Computed values

a-SiO2 slab carrying 1.4 free OH per nm² of surface, etch step (*O)3Si(OH) + HF(g) + NH3(g) → (*O)2SiF(OH) + *OH + NH3(g) (HF breaking the Si-O back bond, with NH3 as the proton's relay), reaction site: Si, initial bonds to O: 1.62, 1.63, 1.65 and 1.66 Å, bond broken: 1.66 Å, cell area: 1.45 nm²
functional: r2SCAN+rVV10
remark: one patch of a glass that a learned potential made; one site of one small amorphous model; the saddle covers only a later part of the step; the saddle may be that of another motion; the surface is metastable, as it has a lower form
zero-point correction to the activation barrier (from the start of the path): 0.01 eV
zero-point correction to the transition-state energy (relative to the separated reactants): 0.30 eV

m-HfO2, defect pair of a C-on-O substitution and a Si-on-Hf substitution, charge -1, spin 1/2, on the O site with 4 Hf at a mean 2.20 Å, about C1 symmetry, nucleus: O with 1 Si at 1.66 Å and 2 Hf at 2.06 to 2.14 Å, 2.74 Å from the atom with the most spin
functional: r2SCAN on HSE06 geometries
remark: this charge is never the stable one; in a test radical the isotropic part was over 25% off the all-electron value
isotropic ¹⁷O hyperfine coupling a: -6.82 MHz
axial ¹⁷O hyperfine coupling b (A∥ = a + 2b): -2.50 MHz